Calculated properties

DFT-PBEsol run on MgI2, sheet finished: average nearest-neighbor distance ⟨d_NN⟩ = 2.910 Å, out-of-plane distance between the outermost atoms = 3.340 Å, lattice constant a = 4.129 Å, average Mg-site bond length (6 nearest neighbors) = 2.910 Å
DFT-PBE run on LiMnAsO4 (lithium manganese arsenate) [I-4], +1.6% [001] uniaxial strain finished: largest atomic spin magnetic moment = 4.422 μB, strain energy = 0.241 meV atom⁻¹, uniaxial tensile stress (negative in compression) = 0.391 GPa